Compound & Space group & Case & Functional & Remark & Result \\
\hline
Cd3STe2 & Imm2 & -2% biaxial strain in the (001) plane & PBEsol & - & strain-induced change in total energy 3.646 meV per atom; average in-plane stress (tensile positive) -0.924 GPa \\
MoAu5 & P-62m & -1% biaxial strain in the (0001) plane & EAM (force field) & - & mean atomic volume 17 Å^3/atom \\
Al$_3$Fe$_2$Ce & P6/mmm & - & SevenNet-0 (machine-learned potential) & not the ground state & incompressibility 100 GPa \\
ordered ZrS$_{1.25}$Se$_{0.5}$Te$_{0.25}$ & P3m1, #156 & under 4 GPa pressure & rev-vdW-DF2 & - & mean atomic volume 22 Å^3/atom \\